compound & symmetry & theory & energy of formation [eV per atom] \\
\hline
Cd$_2$Zn$_2$S$_3$Se & #156 & PBE+D3(BJ) & -0.74 \\